formula  symmetry  case  functional  remark  result
CaSn2ZnO4  P4mm  at 2 GPa  r2SCAN+rVV10  -  a 3.904 Å; c 7.507 Å; theoretical density 5.905 g/cc; mean nearest-neighbour distance 2.121 Å; mean distance between the calcium site and the 4 closest atoms 2.248 Å
Ti3TaCo12  #166  (0001) plane strained biaxially by +2.4%  LDA  -  N(E) within ~0.4 eV of E_F 1.263 states/eV per atom; E(ε) − E(0) 19.82 meV/atom; average in-plane stress (tensile positive) 12.43 GPa
perovskite SrFeO3  -  AFM stacking of FM (001) layers  PW91  doubtful: it includes the strain energy of another functional's geometry  ΔE relative to the FM-initialized calculation 71.60 meV per Fe atom
Ru2Rh  C2/c  -1.2% uniaxial strain along [001]  r2SCAN  -  volume per atom 13.5 A^3/atom
ordered NiGe0.5Si0.5  #31  uniaxially strained by -1.5% along [100]  PBE  -  a 3.342 Å; cell parameter along the b axis 5.373 Å; c 5.771 Å; theoretical density 6.989 g/cc; mean nearest-neighbour distance 2.324 Å; smallest first-neighbour distance of silicon 2.279 Å
BaZrGe2Si2  #44  -  PET-OMAD-S (machine-learned potential)  without LO-TO splitting  highest-frequency Γ mode without LO–TO splitting 428 cm^-1
Ni2AsBr  #156  pressurized to 4 GPa  rVV10  doubtful  c 6.562 Å
CdHgTe2  P-4m2  at 2 GPa  PBEsol  -  ΔV/V_0 -4.224 %